Calculations on the etch step (*N)2(*NH)Si(NH2) + H2O(g) → (*N)(*NH)Si(NH2)(OH) + *NH (H2O breaking the Si-N back bond (to *N)) on beta-Si3N4 (0001) surface bearing 6.0 NH2 and 6.0 NH per nm² (1.50 nm² cell) with transition-state theory on HSE06-D3(BJ)//r²SCAN+rVV10 (remark: r2SCAN+rVV10 missed its lab check on barriers; the saddle may be that of another motion) yield a log10 of the gas-surface reaction rate per open site in s⁻¹ at 1 Torr and 25 °C, gas phase as the initial state of -31.5, a log10 of the gas-surface reaction rate per open site in s⁻¹ at 1 Torr and 250 °C, gas phase as the initial state of -17.5, a log10 of the gas-surface reaction rate per open site in s⁻¹ at 1 Torr and 600 °C, gas phase as the initial state of -10.0, a log10 k_ads→TS (s⁻¹) at 25 °C, adsorbed state as reactant of -27.6, a log10 k_ads→TS (s⁻¹) at 250 °C, adsorbed state as reactant of -11.0 and a log10 k_ads→TS (s⁻¹) at 600 °C, adsorbed state as reactant of -2.1.
Calculations on the etch step *HfF4 + HCl(g) → *HfF4-Cl + H (on 1 O) (HCl splitting its H-Cl bond) on fluorinated monoclinic HfO2(-111), with 18.3 F per nm² (at a site where one Hf atom starts bonded to O at 1.96, O at 1.98, O at 2.22, F at 2.01, F at 2.05, F at 2.14, F at 2.34 Å, 1.31 nm² cell) with transition-state theory on r²SCAN+rVV10 (remark: not checked against measurements; the surface is metastable, as it has a lower form) yield a log10 of the gas-surface reaction rate per open site in s⁻¹ at 1 Torr and 25 °C, gas phase as the initial state of -9.7, a log10 of the gas-surface reaction rate per open site in s⁻¹ at 1 Torr and 250 °C, gas phase as the initial state of -4.6, a log10 of the gas-surface reaction rate per open site in s⁻¹ at 1 Torr and 600 °C, gas phase as the initial state of -1.8, a log10 k_ads→TS (s⁻¹) at 25 °C, adsorbed state as reactant of -5.7, a log10 k_ads→TS (s⁻¹) at 250 °C, adsorbed state as reactant of 1.9 and a log10 k_ads→TS (s⁻¹) at 600 °C, adsorbed state as reactant of 5.9.
Calculations on the reaction PH3(g) → PH2* + H* (dissociative adsorption) at the two atoms of one dimer (bare As and bare As) on clean GaAs(001)-β2(2×4) (the dimer is a top one, 2.55 nm² cell) with transition-state theory on rev-vdW-DF2//r²SCAN+rVV10 (remark: r2SCAN+rVV10 missed its lab check on barriers) yield a common logarithm of the barrier-crossing frequency per free site, in s⁻¹, from the gas at 1 Torr and 400 °C of -4.1, a common logarithm of the barrier-crossing frequency per free site, in s⁻¹, from the gas at 1 Torr and 550 °C of -2.9, a common logarithm of the barrier-crossing frequency per free site, in s⁻¹, from the gas at 1 Torr and 700 °C of -2.0, a log10 k_ads→TS (k in s⁻¹) at 400 °C of 2.0, a log10 k_ads→TS (k in s⁻¹) at 550 °C of 3.9 and a log10 k_ads→TS (k in s⁻¹) at 700 °C of 5.2.
Calculations on the reaction O-InMe2* + H → O-InMe(CH2)* + H2 (hydrogen abstraction by a radical; following O-H* + InMe3 → O-InMe2* + CH4; the grafted In is bonded to one O and one OH of the surface) on α-cristobalite SiO2(101) surface with 4.9 single silanol groups/nm² (1.63 nm² cell) with transition-state theory on r²SCAN+rVV10 (remark: not checked against measurements) yield a common logarithm of the reaction rate in s⁻¹ per open site under 1 Torr of reactant gas at 100 °C of 3.9, a common logarithm of the reaction rate in s⁻¹ per open site under 1 Torr of reactant gas at 200 °C of 4.3, a common logarithm of the reaction rate in s⁻¹ per open site under 1 Torr of reactant gas at 300 °C of 4.6 and a common logarithm of the reaction rate in s⁻¹ per open site under 1 Torr of reactant gas at 400 °C of 4.8.
Calculations on the etch step (*Si)SiHCl2 + HCl(g) → *SiH + SiHCl3(g) (HCl breaking the last Si-Si back bond) on Si(111), with one H on each top Si atom (1.15 nm² cell) with transition-state theory on rev-vdW-DF2//r²SCAN+rVV10 (remark: r2SCAN+rVV10 missed its lab check on barriers) yield a log10 of the elementary-step rate per free surface site in s⁻¹ from the gas at p = 1 Torr and T = 25 °C of -18.6, a log10 of the elementary-step rate per free surface site in s⁻¹ from the gas at p = 1 Torr and T = 250 °C of -9.6, a log10 of the elementary-step rate per free surface site in s⁻¹ from the gas at p = 1 Torr and T = 600 °C of -4.6, a log10 of the elementary-step rate constant in s⁻¹ from the adsorbed state at T = 25 °C of -12.8 and a log10 of the elementary-step rate constant in s⁻¹ from the adsorbed state at T = 250 °C of -2.5.
Calculations on the reaction SiCl2(g) + H* → SiHCl2* (insertion in a surface bond) at a surface Ge atom next to Si on H-covered Si(001)-2×1 (2.36 nm² cell) with transition-state theory on r²SCAN+rVV10 (remark: not checked against measurements) yield a common logarithm of the barrier-crossing frequency per free site, in s⁻¹, from the gas at 1 Torr and 400 °C of 1.1, a common logarithm of the barrier-crossing frequency per free site, in s⁻¹, from the gas at 1 Torr and 600 °C of 1.3, a common logarithm of the barrier-crossing frequency per free site, in s⁻¹, from the gas at 1 Torr and 800 °C of 1.5, a common logarithm of the barrier-crossing frequency per free site, in s⁻¹, from the gas at 1 Torr and 1000 °C of 1.6, a log10 k_ads→TS (k in s⁻¹) at 400 °C of 8.1 and a log10 k_ads→TS (k in s⁻¹) at 600 °C of 9.2.
With transition-state theory on rev-vdW-DF2//r²SCAN+rVV10, we obtain for the reaction SiCl3CH3(g) → SiCl2CH3* + Cl* (dissociative adsorption) at two neighbouring atoms of a step's edge (bare Si and bare Si) on bilayer-stepped 4H-SiC(000-1), otherwise H-saturated (2.62 nm² cell) (remark: r2SCAN+rVV10 missed its lab check on barriers; a barrierless path may exist; a higher saddle may lie on the way; a spin crossing wasn't calculated; a structure isn't fully relaxed; its electronic state is in doubt) a common logarithm of the barrier-crossing frequency per free site, in s⁻¹, from the gas at 1 Torr and 1100 °C of 2.4, a common logarithm of the barrier-crossing frequency per free site, in s⁻¹, from the gas at 1 Torr and 1350 °C of 2.4, a common logarithm of the barrier-crossing frequency per free site, in s⁻¹, from the gas at 1 Torr and 1600 °C of 2.5 and a log10 k_ads→TS (k in s⁻¹) at 1100 °C of 11.9.
Calculations on the reaction SiH3CH3(g) → SiH2CH3* + H* (dissociative adsorption) at the two atoms of one dimer (bare Ge and bare Ge) on clean Ge(001)-2×1, strained by +1.5% in its plane (2.64 nm² cell) with transition-state theory on r²SCAN+rVV10 (remark: this method missed its lab check on barriers) yield a common logarithm of the barrier-crossing frequency per free site, in s⁻¹, from the gas at 1 Torr and 300 °C of 1.0, a common logarithm of the barrier-crossing frequency per free site, in s⁻¹, from the gas at 1 Torr and 400 °C of 1.1, a common logarithm of the barrier-crossing frequency per free site, in s⁻¹, from the gas at 1 Torr and 500 °C of 1.3, a log10 k_ads→TS (k in s⁻¹) at 300 °C of 7.5, a log10 k_ads→TS (k in s⁻¹) at 400 °C of 8.2 and a log10 k_ads→TS (k in s⁻¹) at 500 °C of 8.7.